HSE06 run on ordered Cd0.5Zn0.5S in Pm, phosphorus dopant on a sulfur site (P_S) (site 4 of 8), substituted fraction x = 1/16 finished: calculated widest gap near the Fermi level = 1.367 eV, calculated gap between filled and empty levels = 0.000 eV, net spin moment of the cell = 1 μB, largest spin moment on one atom = 0.287 μB
r2SCAN+SOC run on TiIn2 in Cmmm, (100) face, 4.2 Å slab (remark: doubtful: it includes the strain energy of another functional's geometry) finished: surface energy = 1.11 J/m2
r2SCAN run on Ta2NbAsP2 in Amm2, (010) face, 14.9 Å slab finished: work function = 4.27 eV
PBEsol+D3(BJ) run on Ca7Mg2SN5 in P1, intermediate defect pair finished: calculated widest gap near the Fermi level = 0.808 eV, calculated gap between filled and empty levels = 0.421 eV